Calculated properties

t-Hf0.5Zr0.5O2:Gd (P42/nmc) with 12.5% Gd on the cation sublattice and 3.12% charge-compensating V_O on the O sublattice, in-plane cell vectors of the polar phase's (001) plane scaled by 0% biaxial strain, own orientation of lowest energy, one special quasi-random Hf14Zr14Gd4O62 cell
functional: HSE06 on r²SCAN+rVV10 geometries
remark: the same calculation in r2SCAN+rVV10 missed its lab check; the tetragonal cell is distorted, and is tetragonal only on average
relative energy (polar Pca2_1 film = 0): -2.4 meV per formula unit

OH/H-terminated AlN(10-10) (one OH on each surface Al, one H on each surface N), band of the O-H stretch of weakly hydrogen-bonded OH bonded to Al (3 modes per cell) at the reacting site before the step O-H* + SiMe3(NMe2) → O-SiMe3* + HNMe2, 0.9 nm² per periodic cell
functional: r²SCAN+rVV10
remark: rough for a hydrogen-bonded group
anharmonic wavenumber estimated from a Morse potential: 3559 cm^-1

bare InP(110), N atom (bonded to 2 C and Hf, and to In of the surface) of intact adsorbed HfCp(NMe2)3, coverage 0.68 per nm²
functional: PBEsol ΔSCF on r²SCAN+rVV10 geometries
remark: not checked against measurements
N 1s core-level shift (CLS) vs. N bonded to 2 C and Hf in gas-phase CpHf(NMe2)3, averaged over 3 such atoms: 0.36 eV

layered hexagonal phase of GaN containing strontium at 12.5% and hafnium at 12.5% of the cation sites, constrained to stay flat, zero pressure, one Ga36Sr6Hf6N48 SQS
functional: r²SCAN+rVV10
effective coordination number of N: 3.3
average bond length lav of N: 1.994 Å

monoclinic zirconia [P2_1/c], vacancy–Ga complex (VO–GaZr), global-minimum configuration found for each charge state
functional: r2SCAN meta-GGA
remark: the supercell may bias an open shell's anisotropy; not checked against measurements
linear strain dependence of the formation energy under in-plane biaxial tension on (001), defect charge +2, Fermi level pinned at the valence band edge: 93 meV/%
dE_f/dε (uniaxial stress ∥ [100], tensile ε > 0, q = +2, EF = E_VBM): 50 meV/%

Ga and Gd co-doped wurtzite AlN (4.17% and 4.17% of cation sites, respectively), zero pressure, one Al44Ga2Gd2N48 SQS
functional: r²SCAN+rVV10
longitudinal bulk acoustic wave velocity along the c axis, open circuit: 10.18 km/s

GaN(0001) with an overlayer of Al2O3, Ga atom (bonded to 1 O at 1.91 Å, 2 N at 1.92 to 1.93 Å and 1 F at 1.95 Å; bonded to the added F; 0.6 Å into the GaN from the interface at the Ga face (0001) of GaN) at an N vacancy with added F (charge 0; 0.4 Å into the GaN from the interface at the Ga face (0001) of GaN) in a stack
functional: r²SCAN ΔSCF on HSE06 geometries
remark: atoms' shifts narrowly missed their lab check; one small model of the interface; the glass has partly ordered
defect-induced shift in the Ga 2p binding energy of the same atom: 0.67 eV

α-cristobalite SiO2(101) slab terminated by 4.9 single Si–OH groups per nm² of surface, etch step (*O)Si(CH3)3 + HF(g) + H2O(g) → *OH + H2O(g) + SiF(CH3)3(g) (HF breaking the last Si-O back bond, with H2O as the proton's relay), A_cell = 1.63 nm²
functional: HSE06-D3(BJ)//r²SCAN+rVV10
remark: not checked against measurements
pre-reaction coadsorption energy of the two molecules (negative values indicate binding): -1.37 eV
overall reaction energy (isolated reactants to isolated products): -0.01 eV
relative energy of the adsorbed product state (separated reactants = 0): -1.19 eV
total desorption energy of the two gaseous products: 1.18 eV

gaseous GeCl(OEt), name: chloro(ethoxo)germanium
functional: binary-encounter-Bethe (BEB) theory on G0W0 levels//ωB97X-D3(BJ)
remark: not checked against measurements
total electron ionization cross section at 12 eV: 0.429 Å²
total electron ionization cross section at 15 eV: 2.14 Å²
total electron ionization cross section at 20 eV: 5.48 Å²
total electron ionization cross section at 30 eV: 10.1 Å²
total electron ionization cross section at 50 eV: 13.8 Å²
total electron ionization cross section at 70 eV: 14.5 Å²

monoclinic gallium oxide, Si–Be complex (SiGa–BeGa), charge +1, spin 1/2, on the Ga site with 4 O at a mean 1.84 Å and the Ga site with 4 O at a mean 1.84 Å, about Cs symmetry, nucleus: Ga with 6 O at 1.92 to 2.08 Å, 4.2 Å from the atom with the most spin, mean of 2 alike
functional: DD-PBE0 on HSE06 geometries
e²qQ/h for ⁶⁹Ga: 21.4 MHz
spin-up minus spin-down electron count in the atom's Voronoi cell: 0.000 electrons

AlH2(Me-amd) fragment at the Al/Sc-terminated Al3Sc (111) surface, Me-amd: N,N'-dimethylacetamidinate
functional: optB88-vdW//rev-vdW-DF2
remark: the same calculation in rev-vdW-DF2 missed its lab check on binding energies; some starts fell apart, so it may be short-lived
ΔG_ads (harmonic approximation, 200 °C, 10 Pa): 0.10 eV

ordered In0.25Al0.75As [P-43m], S replacing As (SAs), ordered alloy, chemical potentials referenced to the elemental phases
functional: rev-vdW-DF2 with HSE06 band edges
remark: not checked against measurements
midgap formation energy: -0.50 eV
q minimizing the formation energy E_f(q) at EF = Eg/2 above the VBM: 1 e